First-principles data

nitrogen substituting for oxygen near the interface of amorphous HfO2 on amorphous In3GaZn2O8, 6.4 Å into the a-In3GaZn2O8 from interface 1 by DFT-HSE06 (remark: one site in one model; includes a wider rearrangement of the stack; its depth differs with its charge; this method missed its lab check) -> transition level above valence band of amorphous In3GaZn2O8 (+5/+4) 1.07 eV
m-HfO2, La_Hf–Ta_Hf, charge -1, spin 1/2, about C1 symmetry, nucleus: Hf with 7 O at 2.05 to 2.23 Å, 3.39 Å from the atom with the most spin by DD-PBE0 on HSE06 geometries -> net spin on the atom (in its Voronoi cell) 0.008 electrons
h-BN, O_N–H_i, at the measured lattice, charge +1, spin 1/2, about Cs symmetry, nucleus: H with 1 B at 1.35 Å, part of the defect and with the most spin by r2SCAN on HSE06 geometries -> isotropic ¹H hyperfine coupling a 734 MHz, axial ¹H hyperfine coupling b (A∥ = a + 2b) 12.9 MHz, net spin on the atom (in its Voronoi cell) 0.326 electrons
isolated Au adatom at the A-type step (square microfacet) of Rh(111) by transition-state theory on RPBE with PBEsol's prefactor (remark: the same calculation in r2SCAN+rVV10 missed its lab check on barriers) -> rate per path of hopping along the step's foot (25 °C) 6e+06 s⁻¹, rate per path of hopping along the step's foot (100 °C) 8.1e+07 s⁻¹, rate per path of hopping along the step's foot (250 °C) 1.6e+09 s⁻¹, rate per path of hopping along the step's foot (400 °C) 8.2e+09 s⁻¹
pristine Ir(111) slab, band of the umbrella of CH3 bonded to Ir (one mode per cell) at the reacting site after the step GaMe3 → GaMe2* + Me*, 1.0 nm² per periodic cell by DFT-PBEsol (remark: such values missed their lab check in r2SCAN+rVV10; the product may have lower forms) -> harmonic wavenumber 1145 cm-1
Al2Pt (space group Fm-3m), fluorite phase, compressive loading parallel to [110], uniaxial stress condition by DFT-r2SCAN (remark: past the first instability in r2SCAN) -> transverse strain (perpendicular to the load and to [001], at 6% compressive strain) 1.5 %, transverse strain (perpendicular to the load and to [001], at 7% compressive strain) 1.7 %, transverse strain (perpendicular to the load and to [001], at 7.5% compressive strain) 1.8 %, transverse strain (perpendicular to the load and to [001], at 8% compressive strain) 1.9 %
B2Ta (space group P6/mmm), vacancy-mediated Ge diffusion, on the Ta sublattice, in a pair with one Ta vacancy by DFT-r2SCAN (remark: not checked against measurements; the ideal crystal is unstable in this method) -> solute-vacancy binding energy (positive if they attract) 0.21 eV
the reaction Sc(N(CH3)2)3(g) + SiH3CH3(g) → ScSi(s) + 3 CH3NCH2(g) + 5/2 H2(g) + CH4(g) by ωB97M(2) with measured sublimation enthalpies and rev-vdW-DF2's formation energy of the solid (remark: the same calculation in ωB97M-V missed its lab check) -> reaction enthalpy at 298 K 1.92 eV
the aqueous oxidation of the Si-H bond of Si-H at a corner of a ten-atom cage cut from silicon and capped with H, as on a (111) face (a cluster model of silicon) by H2O2 with HCl, 3 further explicit waters, etchant at 1 mol/L, its parts already together, one-step oxidation by ωB97M-V/C-PCM//B3LYP-D4 (remark: this method missed its lab check) -> Gibbs energy of the reactant complex relative to the separated reactants (25 °C) 36.0 kJ/mol, Gibbs energy of the product complex relative to the separated reactants (25 °C) -392.2 kJ/mol
SiH3CH3 adsorbed on Si-terminated PtSi(011) (axes b < a < c) precovered with 3.8 CH2CHCH2 per nm², slab cell with a surface area of 1.58 nm² by rev-vdW-DF2 -> net Bader charge on the adsorbate -0.01 e, work function change on adsorption 0.10 eV, highest harmonic wavenumber of the adsorbate 3024 cm-1
hexagonal La2O3 (space group P-3m1), Zr on La's site next to a vacancy of O, charge 0, spin 1/2, on the O site with 4 La at a mean 2.39 Å, about Cs symmetry, nucleus: O with 1 Zr at 2.06 Å and 3 La at 2.37 to 2.46 Å, 2.06 Å from the atom with the most spin, mean of 2 alike by DD-PBE0 on HSE06 geometries (remark: this charge is never the stable one) -> isotropic ¹⁷O hyperfine coupling a -1.74 MHz, axial ¹⁷O hyperfine coupling b (A∥ = a + 2b) -4.08 MHz, net spin on the atom (in its Voronoi cell) 0.054 electrons
tetragonal (P42/nmc) Hf0.5Zr0.5O2 with Pr on 18.8% of the cation sites and compensating vacancies on 4.69% of the O sites, stress-free, one quasi-random Hf13Zr13Pr6O61 cell by r2SCAN+rVV10 (remark: this method missed its lab check; the polar phase is strongly distorted; the tetragonal cell is distorted, and is tetragonal only on average; nearer to cubic than to tetragonal) -> energy relative to the polar Pca21 phase -54.6 meV per formula unit
2H-MoSe2, point defect Pd_i by r2SCAN+rVV10 with HSE06 band edges (remark: a lower state may be missing; a further charge may be stable) -> only stable charge 0.00 e
amorphous In-Zn oxide (In:Zn = 2:1), 10 O atoms (those within 4 Å of the defect) at an O vacancy (charge 0; the missing O was bonded to 3 In and 1 Zn; nearest metals In at 1.2 Å, In at 2.2 Å, In at 2.4 Å, Zn at 2.6 Å and In at 3.6 Å) by DFT-r2SCAN (remark: not checked against measurements; a learned potential made the glass; it may ionize in a larger cell) -> mean initial-state O 1s binding-energy shift (relative to the same atoms without the defect) 0.17 eV
HfZrO4 (space group Pc), N on O's site next to Sr on Hf's site, polar orthorhombic phase, Hf and Zr in alternate (001) planes, charge 0, spin 1/2, on the O site with 2 Hf and 1 Zr at a mean 2.11 Å, about C1 symmetry, nucleus: Sr with 7 O at 2.34 to 2.93 Å and 1 N at 2.70 Å, part of the defect, 2.7 Å from the atom with the most spin by DD-PBE0 on HSE06 geometries -> quadrupole coupling eQVzz/h of ⁸⁷Sr 81.5 MHz, net spin on the atom (in its Voronoi cell) 0.002 electrons
SiH2I2* → SiH2I* + I* step on Si-terminated t-MoSi2(112) at a (CH3)3CN precoverage of 2.4 nm⁻², slab cell with a surface area of 1.65 nm² by optB88-vdW//rev-vdW-DF2 (remark: not checked against measurements) -> reaction energy (each species adsorbed separately) -1.03 eV
amorphous In-Ga-Zn-O (In:Ga:Zn = 3:2:1), O atom (bonded to 3 In and 1 Ga; 3.61 Å from the defect) at interstitial H (charge +1; as a hydroxyl; nearest metals Ga at 2.4 Å, In at 2.6 Å, Ga at 2.7 Å, Ga at 3.1 Å and Ga at 3.2 Å) by DFT-r2SCAN (remark: such values missed their lab check; a learned potential made the glass; includes a lasting rearrangement of the glass) -> quadrupole coupling C_Q of ¹⁷O -2.25 MHz, field-gradient asymmetry η 0.14
BiSbTe3 (space group P2/m), point defect Rh_Sb, chemically ordered alloy by r2SCAN+rVV10 -> distance from the Rh atom to its nearest neighbour, Te (charge 0) 2.71 Å, displacement of the Rh atom from the lattice site (charge 0) 0.27 Å
monolayer of WSe2, one impact of a neutral 25 eV Ar atom, incident along the normal, aimed at a point 0.1 Å from the middle of the widest gap between the top atoms, on a line that passes 1.81 Å from Se at the top and 1.94 Å from Se at the top, slab at 0 K, at the moment of the greatest force on the projectile by RPBE on r2SCAN geometries (remark: not checked against measurements; one trajectory, not a mean) -> potential energy (relative to the slab at rest and the projectile far away) 12.53 eV
4H-CSi, Mg_Si–V_Si, on two quasi-cubic Si lattice sites, total spin moment 0 μB in the 0 charge state and 1 μB in the -1 charge state, a metastable rather than ground state in the -1 charge state by HISS + one-dimensional multiphonon theory with HSE06 coupling (remark: the same atoms are lower as another defect; the spin is unsure; may be a broken-symmetry spin state; from an extrapolated curve; other routes probably dominate; such values missed their lab check badly, and real capture can be far faster) -> direct multiphonon capture cross-section at 300 K (hole capture at charge -1) 4.3e-22 cm²
F-43m phase of AlP with Mg-for-Al substitution at 6.25% of the Al positions (doping level 1.5×10²¹ cm⁻³), periodically doped with neutral impurities, r2SCAN cell parameters from before doping, excluding SOC by TASK on r2SCAN geometries (remark: the same calculation in HSE06 missed its lab check) -> theoretical change in the band gap on doping (between the host-like band edges) -0.027 eV
gaseous AlMe2(StBu), name: (tert-butanethiolato)dimethylaluminium by binary-encounter-Bethe (BEB) theory on G0W0 levels//ωB97X-D3(BJ) (remark: not checked against measurements) -> total electron-impact ionization cross section at 10 eV 0.261 Å², total electron-impact ionization cross section at 12 eV 1.38 Å², total electron-impact ionization cross section at 15 eV 4.32 Å², total electron-impact ionization cross section at 20 eV 10.5 Å², total electron-impact ionization cross section at 30 eV 18.9 Å², total electron-impact ionization cross section at 50 eV 25.0 Å²
monoclinic ZrO2 (space group P21/c), Fe on Zr's site, charge -2, spin 2, about C1 symmetry, nucleus: O with 3 Zr at 2.10 to 2.18 Å, 2.47 Å from the atom with the most spin by DFT-HSE06 -> principal ¹⁷O hyperfine value (smallest in size) -3.26 MHz, principal ¹⁷O hyperfine value (middle in size) -3.58 MHz, principal ¹⁷O hyperfine value (largest in size) -7.31 MHz, core-polarization part of the isotropic ¹⁷O hyperfine coupling 0.61 MHz
amorphous In-Ga-Zn-O (In:Ga:Zn = 1:2:1), Ga atom (bonded to 4 O at 1.82 to 1.89 Å) (the 2nd highest in coupling of 3 such), quenched sample no. 6, free of defects by r2SCAN with semicore states (remark: such values missed their lab check; a learned potential made the glass) -> quadrupole coupling C_Q of ⁷¹Ga 14.8 MHz
(La, Ta):ZrO2, antipolar orthorhombic Pbca, La/(all cations) = 6.25%, Ta/(all cations) = 6.25%, coherent with the (001) plane of the polar phase at 0% biaxial strain, in its own most stable orientation, one SQS supercell (Zr28La2Ta2O64) by DFT-r2SCAN (remark: not checked against measurements) -> energy relative to the polar Pca21 film -8.0 meV per formula unit
wurtzite ZnO (0001) slab model (space group P63mc, 6 cation layers, no substrate), 2×2 supercell, 4 F⁻ adsorbed on the positive surface and as many H⁺ on the negative surface per 36 Å² cell by r2SCAN+rVV10 (remark: not checked against measurements; the relaxation didn't fully converge; without spin, though a triplet is lower in r2SCAN+rVV10) -> mean bond length of F bound to 3 cations (at the polarization's positive face) 2.10 Å, mean Bader charge of F bound to 3 cations (at the polarization's positive face) -0.74 e, mean bond length of O bound to 4 cations (at the polarization's positive face) 2.04 Å, mean Bader charge of O bound to 4 cations (at the polarization's positive face) -1.10 e
reaction Zr(CH3)(Cp)* → Zr(CH3)* + (Cp)* on Al-terminated D023-ZrAl3(110) by rev-vdW-DF2 -> Zr-C distance in the transition state (breaking bond) 3.12 Å, magnitude of the transition state's imaginary frequency (rigid slab) 66 cm-1, net Bader charge on the adsorbate in the transition state 0.00 e, zero-point correction to the forward barrier -0.12 eV
nitrogen vacancy (V_N) in the vicinity of the Al2SiO5/GaN(0001) interface, d = 1.5 Å from interface 1 into GaN, (0001) Ga-face of GaN abutting Al2SiO5, NN: 4 Ga by HISS (remark: one site in one model; a metastable level in HSE06; the same calculation in HSE06 missed its lab check) -> transition level above valence band of GaN (0/-1) 3.26 eV
reaction H2* + I* → HI* + H* on Al-terminated θ-CuAl2(001) precovered with 6.8 I per nm², slab cell with a surface area of 1.46 nm² by RPBE//rev-vdW-DF2 (remark: the surface itself rearranges; the path may rise further; only an estimate, as no saddle converged) -> activation barrier from the separately adsorbed reactants 0.47 eV, reverse activation barrier from the separately adsorbed products 0.73 eV
rock-salt MgO, Sc_Mg–H_i, charge 0, C3v symmetry, local vibrational mode: the 2nd highest of 2, 2-fold degenerate by DFT-r2SCAN -> isotope shift of the harmonic wavenumber (D in place of the defect's H) -447.2 cm-1, harmonic H/D wavenumber ratio (D in place of the defect's H) 1.387
Al7BN8 (space group Cm), point defect Si_N, ordered alloy, 2a site coordinated by 1 B and 3 Al at an average distance of 1.83 Å by DFT-r2SCAN -> distance from the Si atom to its nearest neighbour, N (charge +5) 1.78 Å, displacement of the Si atom from the lattice site (charge +5) 1.56 Å, distance from the Si atom to its nearest neighbour, N (charge +4) 1.80 Å, displacement of the Si atom from the lattice site (charge +4) 1.41 Å, distance from the Si atom to its nearest neighbour, N (charge +3) 1.86 Å, displacement of the Si atom from the lattice site (charge +3) 1.30 Å
CH3CH2I(ads) → CH2CH2I(ads) + H(ads) on Mo(110) at a C6H6 precoverage of 1.7 nm⁻², slab cell with a surface area of 1.75 nm² by harmonic transition-state theory on optB88-vdW//rev-vdW-DF2 (remark: the same calculation in rev-vdW-DF2 missed its lab check on clean surfaces' barriers; any barrier to entering the layer is left out; the saddle is mainly another motion than the bond's breaking; may be too fast, as any rise to the separated fragments isn't counted; a reactant or product has no intact minimum; further bonds break past the saddle) -> log10 of the reaction probability per collision from the gas (300 °C, if the layer doesn't block it) 0.0